r2SCAN-D4/SMD//B3LYP-D4 with 12 explicit outer waters predicts that aqueous [GeF2(OH)2(H2O)2] + 2 H⁺ + 2 e⁻ ⇌ [GeF2(H2O)] + 3 H2O (remark: the method's mean absolute error on like measurements is 0.30 V) has an E°_red (vs. SHE) of -0.25 V.

LC-ωPBE-D3(BJ)/SMD//B3LYP-D4 with no outer waters gives the 2H⁺/2e⁻ reduction of [Sn(C6H4O2)(OH)3(H2O)]⁻ to [Sn(C6H4O2)(OH)]⁻ and 3 H2O in water (ligand, in any protonation state: catecholate) (remark: the same calculation in ωB97M-V/SMD missed its lab check; the method's mean absolute error on like measurements is 0.44 V) an E°_red (vs. SHE) of 0.15 V.

PBE0-D3(BJ)/SMD//B3LYP-D4 with 12 explicit outer waters predicts that the aqueous half-reaction [VOF(OH)2] + 2 H2O + H⁺ + e⁻ ⇌ [VOF(OH)(H2O)3] (remark: the method's mean absolute error on like measurements is 0.19 V; a species often fell apart among outer waters; a structure keeps a stray imaginary mode) has an E°_red (vs. SHE) of 0.69 V.

LC-ωPBE-D3(BJ)/SMD//B3LYP-D4 with no outer waters and a literature proton hydration energy gives the aqueous half-reaction [SnCl2(H2O)4]²⁺ + 2 e⁻ ⇌ [SnCl2(H2O)] + 3 H2O (remark: the same calculation in ωB97M-V/SMD missed its lab check; the method's mean absolute error on like measurements is 0.44 V) an E°_red (vs. SHE) of 0.73 V.